Computed values

sinoite (disilicon dinitride oxide), H(i)–P(Si), most stable geometry for each charge state by HSE06 (remark: not checked against measurements) => formation energy change ΔE_form of the defect in charge state 0 for a -1.5% hydrostatic change in cell volume -31 meV, formation energy change ΔE_form of the defect in charge state 0 for a +1.5% hydrostatic change in cell volume 33 meV, change in defect formation energy at -2% biaxial strain in the (001) plane for charge state 0 -17 meV, change in defect formation energy at +2% biaxial strain in the (001) plane for charge state 0 39 meV, formation energy relative to the unstrained crystal at -1% strain under [100] uniaxial stress, defect charge 0 30 meV, formation energy relative to the unstrained crystal at +1% strain under [100] uniaxial stress, defect charge 0 -31 meV
α-aluminum(III) oxide (space group R-3c, rhombohedral), C(O)–C(O), most stable geometry for each charge state by HSE06 (remark: the supercell may bias an open shell's anisotropy; not checked against measurements) => formation energy change ΔE_form of the defect in charge state 0 for a -1.5% hydrostatic change in cell volume 213 meV, formation energy change ΔE_form of the defect in charge state 0 for a +1.5% hydrostatic change in cell volume -214 meV, change in defect formation energy at -2% biaxial strain in the (001) plane for charge state 0 595 meV, change in defect formation energy at +2% biaxial strain in the (001) plane for charge state 0 -601 meV, change in defect formation energy at -1% strain under uniaxial stress along [100] for charge state 0, most favorable orientation 62 meV, change in defect formation energy at +1% strain under uniaxial stress along [100] for charge state 0, most favorable orientation -136 meV
zincblende gallium monoarsenide, H(i)–Si(Ga), most stable geometry for each charge state by HSE06 (remark: the pair may not be bound) => formation enthalpy change ΔHf of the defect (q = +2, EF = E_VBM) at -1.5% hydrostatic volumetric strain 82 meV, formation enthalpy change ΔHf of the defect (q = +2, EF = E_VBM) at +1.5% hydrostatic volumetric strain -78 meV, strain-induced change in formation energy of the defect in charge state +2 with the Fermi level at the valence band maximum, most favourable orientation, (001) biaxial strain of -2% 258 meV, strain-induced change in formation energy of the defect in charge state +2 with the Fermi level at the valence band maximum, most favourable orientation, (001) biaxial strain of +2% 119 meV, strain-induced shift in formation energy for the lowest-energy defect orientation, uniaxial stress along [110], -1% strain, q = +2, EF = E_VBM 135 meV, strain-induced shift in formation energy for the lowest-energy defect orientation, uniaxial stress along [110], +1% strain, q = +2, EF = E_VBM 9 meV
MgO (magnesium monoxide) (space group Fm-3m, cubic), Na(Mg)–N(O), most stable geometry for each charge state by HSE06 (remark: the supercell may bias an open shell's anisotropy; not checked against measurements) => formation energy change ΔE_form of the defect in charge state 0 for a -1.5% hydrostatic change in cell volume 130 meV, formation energy change ΔE_form of the defect in charge state 0 for a +1.5% hydrostatic change in cell volume -129 meV, ΔEf at -2% biaxial strain in the (001) plane, lowest-energy defect orientation, q = 0 232 meV, ΔEf at +2% biaxial strain in the (001) plane, lowest-energy defect orientation, q = 0 -234 meV, change in defect formation energy at -1% strain under uniaxial stress along [110] for charge state 0, most favorable orientation 23 meV, change in defect formation energy at +1% strain under uniaxial stress along [110] for charge state 0, most favorable orientation -95 meV
CuAu-I ordered InGaAs2 (space group P-4m2), Ta on Ga's site, an ordered alloy, in its lowest form at each charge by HSE06 (remark: not checked against measurements) => formation enthalpy change ΔHf of the defect (q = +2, EF = E_VBM) at -1.5% hydrostatic volumetric strain 71 meV, formation enthalpy change ΔHf of the defect (q = +2, EF = E_VBM) at +1.5% hydrostatic volumetric strain -69 meV, ΔE_form (-2% biaxial strain, (001) plane, q = +2, EF at VBM) 252 meV, ΔE_form (+2% biaxial strain, (001) plane, q = +2, EF at VBM) -177 meV, formation enthalpy change of the defect in charge state +2 with uniaxial loading along the tetragonal-cell [100] direction to -1% strain, Fermi energy at the valence-band edge 137 meV, formation enthalpy change of the defect in charge state +2 with uniaxial loading along the tetragonal-cell [100] direction to +1% strain, Fermi energy at the valence-band edge 8 meV
zinc-blende ZnS (space group F-43m), Al on Zn's site next to Na on Zn's site, in its lowest form at each charge by HSE06 (remark: not checked against measurements) => formation energy change ΔE_form of the defect in charge state 0 for a -1.5% hydrostatic change in cell volume 84 meV, formation energy change ΔE_form of the defect in charge state 0 for a +1.5% hydrostatic change in cell volume -84 meV, ΔEf at -2% biaxial strain in the (001) plane, lowest-energy defect orientation, q = 0 73 meV, ΔEf at +2% biaxial strain in the (001) plane, lowest-energy defect orientation, q = 0 -117 meV, change in defect formation energy at -1% strain under uniaxial stress along [110] for charge state 0, most favorable orientation 18 meV, change in defect formation energy at +1% strain under uniaxial stress along [110] for charge state 0, most favorable orientation -34 meV
wurtzite aluminium nitride, Li(Al)–Ca(Al), most stable geometry for each charge state by HSE06 (remark: the pair may not be bound; not checked against measurements) => formation enthalpy change ΔHf of the defect (q = -3, EF = E_VBM) at -1.5% hydrostatic volumetric strain 314 meV, formation enthalpy change ΔHf of the defect (q = -3, EF = E_VBM) at +1.5% hydrostatic volumetric strain -322 meV, ΔE_form (-2% biaxial strain, (001) plane, q = -3, EF at VBM) 1329 meV, ΔE_form (+2% biaxial strain, (001) plane, q = -3, EF at VBM) -1497 meV, strain-induced shift in formation energy for the lowest-energy defect orientation, uniaxial stress along [100], -1% strain, q = -3, EF = E_VBM 255 meV, strain-induced shift in formation energy for the lowest-energy defect orientation, uniaxial stress along [100], +1% strain, q = -3, EF = E_VBM -271 meV
HfSiO4 (hafnium(IV) silicate) (space group I41/amd, tetragonal), P(Si)–F(O), most stable geometry for each charge state by HSE06 (remark: not checked against measurements) => formation enthalpy change ΔHf of the defect (q = -4, EF = E_VBM) at -1.5% hydrostatic volumetric strain 355 meV, formation enthalpy change ΔHf of the defect (q = -4, EF = E_VBM) at +1.5% hydrostatic volumetric strain -397 meV, ΔE_form (-2% biaxial strain, (001) plane, q = -4, EF at VBM) 360 meV, ΔE_form (+2% biaxial strain, (001) plane, q = -4, EF at VBM) -575 meV, strain-induced shift in formation energy for the lowest-energy defect orientation, uniaxial stress along [100], -1% strain, q = -4, EF = E_VBM 56 meV, strain-induced shift in formation energy for the lowest-energy defect orientation, uniaxial stress along [100], +1% strain, q = -4, EF = E_VBM -160 meV